Computed values

SrPbTi2O6 (P4/mmm), P4/mmm order with 33% unlike pairs by GGA-PBEsol (remark: doubtful: the cell's symmetry or starting geometry may have kept it from a lower structure) -> atomic volume 12 Å^3/atom